1. tetragonal InSe₄Sn₃ (No. 123): r2SCAN+rVV10 L* 81, redness (a*) -3, color parameter b* -3, CIELAB chroma 4
2. cubic AgTe₃ (No. 229): r2SCAN+rVV10 L* 94, redness (a*) -9, color parameter b* 29, CIELAB chroma 30
3. TlCoScCl6 (C2): r2SCAN+U+rVV10 number of 6s electrons per thallium atom in filled states 2.0, occupied Tl 6s band centre relative to the VBM -2.72 eV, number of 6p electrons per thallium atom in filled states 0.7, number of 3d electrons per cobalt atom in filled states 7.2, occupied Co 3d band centre relative to the VBM -3.08 eV, number of 3d electrons per scandium atom in filled states 1.5
4. CeCr2VO6 (R3): HSE calculated minimum direct energy gap 2.31 eV
5. tetragonal Hf₂IrMn (No. 123): r²SCAN Hf–Mn nearest-neighbor distance 2.72 Å, Hf–Ir nearest-neighbor distance 2.82 Å
6. tetragonal Fe₆GaSi (No. 123): r²SCAN cell volume per atom 11.8 Å³/atom
7. Cs4AmO4 (C2/m): r²SCAN formation energy from the elements -1.86 eV/atom
8. Y2Pd3PtGe4 (P-4m2): r²SCAN DOS at the Fermi level 0.50 per eV per atom
9. monoclinic AlBa₂Ga₂ (No. 12): r²SCAN elastic constant C46 1.8 GPa
10. Sr2CaPd4Sb3 (P-4m2): r²SCAN cell volume per atom 23.9 Å³/atom
11. cubic MgNdNi₄ (No. 216): r²SCAN DOS at the Fermi level 0.56 per eV per atom
12. ScZr2InN (P4/mmm): r²SCAN ρ × λ (worst axis) 20.0 ×10⁻¹⁶ Ω m²
13. trigonal AsSb₂Y₃ (No. 164): r2SCAN+rVV10 orbital-resolved DOS at EF for Y 4d (eV⁻¹ per Y atom) 0.13, orbital-resolved DOS at EF for Sb 5s (eV⁻¹ per Sb atom) 0.00, orbital-resolved DOS at EF for Sb 5p (eV⁻¹ per Sb atom) 0.11, orbital-resolved DOS at EF for As 4s (eV⁻¹ per As atom) 0.00, orbital-resolved DOS at EF for As 4p (eV⁻¹ per As atom) 0.058
14. tetragonal rubidium uranate (Rb₂UO₄) (No. 139): r2SCAN shifted to the HSE06 gap photon energy at which the direct absorption coefficient reaches 1 μm⁻¹ 4.64 eV, calculated optical absorption onset relative to Eg 0.84 eV, photon energy at which the direct absorption coefficient reaches 10 μm⁻¹ 4.68 eV, linear absorption coefficient (direct transitions, 589 nm) 0.00 per μm, η_max of an ideal 0.5 μm thick solar cell (direct transitions only) 0.0 %
15. AgMo3O6(PO4)2 (P21/m): HSE calculated band gap 2.07 eV
16. orthorhombic AlB₁₄Li (No. 74): r²SCAN calculated band gap 1.44 eV; vs experiment: band gap = 1.82 eV (orthorhombic, single crystal, 300 K, indirect, optical absorption)